First-principles data

Within HISS, substitutional C on the O site (C_O) in monoclinic HfO2 (on the O site with 3 Hf neighbours at a mean 2.08 Å, net spin 1 μB at charge +5 and 0 μB at charge +4) (remark: it has rearranged away from the named sites; one charge is never the lowest (negative U); the host also self-traps holes; such values missed their lab check) is found to have a vertical photoionization energy for hole emission from charge state +5 of 5.13 eV.
Interstitial H next to interstitial O in β-Si3N4 in P63/m (net spin 1 μB at charge -2 and 0 μB at charge -3, in a metastable form at charge -3) was studied in r²SCAN (remark: one charge is never the lowest (negative U); the pair isn't bound at some charges; one charge would lose its carrier to a band; such energies were too low in their lab check), where its vertical excitation energy from the defect level to the CBM, initial charge state -3 equals 1.87 eV and its E_em for hole capture at q = -3 (vertical, if radiative) equals 3.12 eV.